Simulation summary

According to HSE06, BeC$_{2}$Si$_{2}$ (R3m, #160) has a calculated band gap of 0.7 eV.
According to r²SCAN+rVV10, CsAl3Te5 (P21/c) has a formation energy of -0.7 eV/atom.
At the r²SCAN with the gap of HSE06, with independent particles level, HgV2O6 (C2/m) (gap: HSE06, wavelength: 193, period: 100, width: 30, height: 150) shows a film's refractive index n at 193 nm of 2.37 and a film's extinction coefficient k at 193 nm of 1.21.
According to phonons at Γ and the response to a field (r²SCAN+rVV10), PbSn3Se4 (P21/m) has a static permittivity, as AMSET was given it of 34.2 and a polar phonon's effective energy of 20 meV.
At the r²SCAN level, AgNbO$_{3}$ (R-3, #148) shows a density of 6.12 g/cm³, an energy above competing phases of 11 meV/atom and a cohesive energy of 5.65 eV/atom. When AgNbO3 (perovskite type) is measured, the density is 6.782 g/cm³ (X-ray cell volume).
At the r²SCAN level, CaLi$_{2}$O(110) (P4/nmm, #129) shows a work function of 2.4 eV.
At the r²SCAN level, C$_{3}$MoSc$_{2}$(01-11) (P-3m1, #164) shows a surface energy of 0.7 J/m2.
At the r²SCAN level, La$_{4}$Tl$_{3}$ (R-3, #148) shows a volume of 32 Å³/atom.